Computed values

mBEEF run on gamma-H4NBr (P4/nmm), sheet, 2 layers finished: average electron effective mass = 0.47 m_0
DFT (LDA) run on Ca2CdO3 (Immm), (001) surface, 15.0 Å film finished: ionization potential (IP) = 3.29 eV
DFT (LDA) run on ScGe₃ (Cmcm, #63), (001)-oriented surface, d_slab = 7.6 Å finished: work function φ = 4.40 eV
MS1 run on Cd6STe5 (C222), Sb substituting for Te (site 1 of 3), 1 in 20 (remark: doubtful: the moment doesn't fit the electron count, so bands are partly filled on this k-mesh) finished: net magnetic moment of the simulation cell (spin only) = 0.758 μ_B, max. atomic spin moment m_s = 0.142 μ_B
r²SCAN+SOC run on CsRbH₂Cl₄ (I422, #97), (100)-oriented surface, d_slab = 10.7 Å (remark: doubtful: it includes the strain energy of another functional's geometry) finished: surface energy σ = 0.12 J m⁻²
HSEsol run on CaYIr₂Ga (Imm2, #44), (010)-oriented surface, d_slab = 8.6 Å (remark: doubtful: it includes the strain energy of another functional's geometry) finished: surface energy σ = 1.59 J m⁻²
DFT (PBEsol) run on LiO (Pnma), (010) surface, 9.8 Å film finished: electron affinity (EA) = 2.98 eV
hybrid DFT (HSE06) run on TiSe, (11-20)-cut slab, ca. 8 Å thick (remark: doubtful: this k-mesh is coarse for a metal) finished: work function φ = 3.66 eV
hybrid DFT (HSE06) run on KClF₆ (R-3, #148), S_Cl, substituted fraction x = 1/4 (remark: doubtful: it includes the strain energy of another functional's geometry) finished: ΔE_sub = -6.52 eV
r²SCAN+rVV10 run on Ti₂NbIn (Fm-3m, #225), (110)-oriented surface, d_slab = 11.6 Å finished: work function φ = 4.50 eV
HSE12s run on Pt₄S₃Se₅ (Pm, #6) finished: theoretical energy band gap = 0.42 eV
hybrid DFT (HSE06) run on BaSrPdAg (F-43m, #216), (110)-oriented surface, d_slab = 16.2 Å finished: theoretical energy band gap = 0.00 eV
PET-OMAD-S (machine-learned potential) run on K3Ta2PbO9 (P-3m1), neutral Pb-on-Ta antisite, 30-atom cell, from the pure elements finished: formation energy = 10.29 eV
DFT (r2SCAN) run on Ir2CuO6 (P42/mnm), (100) surface, 4.5 Å film finished: average nearest-neighbor distance = 1.880 Å, distance between the top and bottom atomic planes of the slab = 4.235 Å, separation of the closest pair of atoms = 1.829 Å
DFT (r2SCAN) run on Mg3Y3AgCuZn (P-6), neutral Zn interstitial, 27-atom cell, from the pure elements (remark: doubtful: a label or description may not fit the structure that was computed) finished: formation energy = 0.65 eV
hybrid DFT (HSE06) run on Ta₅Rh (Cmmm, #65), (010)-oriented surface, d_slab = 13.6 Å finished: theoretical energy band gap = 0.00 eV
DFT (PBEsol) run on FeCr₂Se₄ (C2/m, #12), (010)-oriented surface, d_slab = 5.4 Å (remark: doubtful) finished: net magnetization = 0.27 Bohr magnetons per atom
DFT (r2SCAN) run on Nb3V2CN4 (P3m1), neutral Nb-on-V antisite (next to 3 C and 3 N), 40-atom cell finished: electronic DOS in a window of about ±0.4 eV centered on the Fermi energy = 0.364 states/eV per atom
hybrid DFT (HSE06) run on Ti₂Pt₃Ni₃ (Pmmm, #47), Hf_Ti, substituted fraction x = 1/8 finished: ΔE_sub = -0.45 eV
hybrid DFT (HSE06) run on Ga5Al2As5Sb2 (Cm), neutral Sb vacancy (next to 3 Al and 1 Ga), 42-atom cell finished: theoretical ε(lowest unoccupied) − ε(highest occupied) = 0.000 eV
DFT (r2SCAN) run on Ga₇HgP₄As₄ (P1, #1), two solute atoms far from each other (remark: doubtful: the cell, or its vacuum, may be too small for this result) finished: E_int of the pair (< 0 for attraction) = -1.290 eV
MACE-MPA-0 (machine-learned potential) run on YNi₂Ga (R-3m, #166) finished: bulk modulus B_0 = 95 GPa
rev-vdW-DF2 run on InGa₇P₅As₃ (Pm, #6), Sn_Ga (site 2 of 7), substituted fraction x = 1/28 (remark: doubtful: it includes the strain energy of another functional's geometry) finished: ΔE_sub = 1.28 eV
r²SCAN0 run on Sr2ZnTe2F2 (P-4m2), O substituting for F (site 2 of 2), 1 in 8 finished: theoretical ε(lowest unoccupied) − ε(highest occupied) = 0.000 eV, net magnetic moment of the simulation cell (spin only) = 1 μ_B, max. atomic spin moment m_s = 0.109 μ_B